Compound; Space group; System; Theory; Surface energy [J/m2]
Co₂O₃(0001); No. 167; without spin polarization; r²SCAN; 2.03